DFT results

tetragonal BeMn$_3$Si$_4$ (space group P4/mmm) by anisotropic Eliashberg theory in PBEsol -> T$_c$ (aniso. Eliashberg) 0.7 K
tetragonal H$_3$PPd$_6$ (space group P4mm) by anisotropic Eliashberg theory in PBEsol -> T$_c$ (aniso. Eliashberg) 0.6 K
tetragonal AuBa$_2$O$_4$ (space group I4/mmm) by anisotropic Eliashberg theory in PBEsol -> T$_c$ (aniso. Eliashberg) 0.9 K
rhombohedral Cu$_3$H$_2$ (space group R-3c) by anisotropic Eliashberg theory in PBEsol -> T$_c$ (aniso. Eliashberg) 17.4 K